Computed values

## wolframite-type nickel tungsten oxide, ferromagnetic (100) planes stacked antiferromagnetically
SCAN results
remark: doubtful: it includes the strain energy of another functional's geometry
energy with respect to the ferromagnetically initialized state: -17.32 meV per Ni atom

## hexagonal dimanganese phosphide (Mn2P) (P-62m), spin-unpolarized
PBEsol results
E − EFM (FM-initialized reference): 80.28 meV per Mn atom